Computed values

Q: What does DFT-PBEsol give for AgBi3O6 (space group P2/m) (remark: doubtful)?
A: The mean clamped-ion dielectric constant is 8.816 and the mean long-wavelength refractive index is 2.969.

Q: What does DFT-PBEsol give for ScAl4Sb2P3 (space group P1)?
A: The mean clamped-ion dielectric constant is 11.08 and the mean long-wavelength refractive index is 3.328.

Task: estimate the DFT-PBEsol result for Sr2Ca4P3At3 (space group C2/m).
Answer: mean clamped-ion dielectric constant 6.553 and mean long-wavelength refractive index 2.560

Task: estimate the DFT-r2SCAN result for B2CSe (space group I-42d) (pressurized to 5 GPa) (remark: doubtful).
Answer: mean clamped-ion dielectric constant 8.211 and mean long-wavelength refractive index 2.865